According to r2SCAN with HSE06 band edges, interstitial As in MgO (Fm-3m) (in the growth that favours it most, with chemical potentials relative to the elements of 0 eV for As) (remark: a lower state may be missing; an unsure finite-size correction; the guest may have taken a host atom's site; not checked against measurements) has a defect formation energy ΔH_D,q (q = +5, E_F = E_V) of 1.33 eV.

At the r2SCAN+rVV10 with HSE06 band edges level, F in an interstitial position in Al1 As4 In3 (P-43m, No. 215) (ordered alloy, at the chemical-potential limit that minimizes the defect formation energy, μ_F = -4.81 eV referenced to the element) (remark: a lower state may be missing; not checked against measurements) shows a defect formation energy ΔH_D,q (q = +1, E_F = E_V) of 2.16 eV, a defect formation energy ΔH_D,q (q = -1, E_F = E_V) of 2.31 eV and a ΔH_f (E_F = E_VBM + E_g/2) of 1.79 eV.